DFT results

gas-phase reaction MgI2 + H2O → MgI(OH) + HI by CCSD(T)//PBE0-D3(BJ) (remark: not checked against measurements) → 298 K reaction enthalpy 73.4 kJ/mol
the gas-phase protolysis Zn(C2H5)2 + HCOOH → Zn(C2H5)(HCOO) + C2H6 by r2SCAN-D4//ωB97X-D3(BJ) → ΔH_r(T = 298 K) -139.2 kJ/mol
gas-phase oxidative addition Ir(MeCp) + CH4 → IrH(MeCp)(CH3) by ωB97M-V//ωB97X-D3(BJ) (remark: this method missed its lab check on transition metals' reaction enthalpies; strong spin-orbit coupling is left out) → ΔH_r(T = 298 K) -212.7 kJ/mol, free enthalpy of reaction Δ_rG at 100 °C and 1 bar -156.0 kJ/mol, free enthalpy of reaction Δ_rG at 200 °C and 1 bar -140.9 kJ/mol, free enthalpy of reaction Δ_rG at 300 °C and 1 bar -126.0 kJ/mol, free enthalpy of reaction Δ_rG at 400 °C and 1 bar -111.3 kJ/mol
the gas-phase reaction TaF4(OtBu) → TaF4(OH) + Me2C=CH2 by ωB97M-V//PBE0-D3(BJ) (remark: not checked against measurements) → 298 K reaction enthalpy 85.8 kJ/mol, Gibbs free energy of reaction at 298 K and 1 bar 32 kJ/mol, Gibbs free energy of reaction at 500 K and 1 bar -7 kJ/mol, Gibbs free energy of reaction at 700 K and 1 bar -47 kJ/mol
the gas-phase ligand exchange RhCl(CO)2 + AlI3 → RhI(CO)2 + AlClI2 by r2SCAN-D4//ωB97X-D3(BJ) (remark: not checked against measurements) → ΔH_r(T = 298 K) -39.4 kJ/mol
gas-phase reaction Se(OtBu)2 → Se(OH)(OtBu) + Me2C=CH2 by PBE0-D3(BJ) (remark: not checked against measurements) → 298 K reaction enthalpy 76.2 kJ/mol, ΔS of reaction at T = 298 K and p = 1 bar 196 J/(mol K)
gas-phase reaction SiH3(OEt) → SiH4 + MeCHO by ωB97M(2)//PBE0-D3(BJ) (remark: not checked against measurements) → 298 K reaction enthalpy 144.8 kJ/mol
gas-phase reaction Mo(O)Et4 → Mo(O)HEt3 + C2H4 by r2SCAN-D4//PBE0-D3(BJ) (remark: not checked against measurements) → 298 K reaction enthalpy 86.6 kJ/mol
gas-phase reaction ZnH(NHtBu) → ZnH(NH2) + Me2C=CH2 by ωB97M(2)//PBE0-D3(BJ) (remark: not checked against measurements) → 298 K reaction enthalpy 66.6 kJ/mol
gas-phase abstraction Ru(dmbd)(CO)3 + NH2 → Ru(CH3C(CH2)C(CH2)CH2)(CO)3 + NH3, dmbd: 2,3-dimethylbutadiene by ωB97M-V//ωB97X-D3(BJ) (remark: this method missed its lab check on transition metals' reaction enthalpies) → ΔH_r(T = 298 K) -56.5 kJ/mol, free enthalpy of reaction Δ_rG at 100 °C and 1 bar -58.3 kJ/mol, free enthalpy of reaction Δ_rG at 200 °C and 1 bar -58.9 kJ/mol, free enthalpy of reaction Δ_rG at 300 °C and 1 bar -59.6 kJ/mol, free enthalpy of reaction Δ_rG at 400 °C and 1 bar -60.3 kJ/mol
gas-phase oxidative addition Ir(EtCp) + CH3CH2I → Ir(C2H5)(EtCp)I by PBE0-D3(BJ)//ωB97X-D3(BJ) (remark: the same calculation in ωB97M-V missed its lab check on transition metals' reaction enthalpies; strong spin-orbit coupling is left out) → ΔH_r(T = 298 K) -389.1 kJ/mol
gas-phase reaction Ge(OMe)4 → GeH(OMe)3 + HCHO by ωB97M(2)//PBE0-D3(BJ) (remark: not checked against measurements) → 298 K reaction enthalpy 128.5 kJ/mol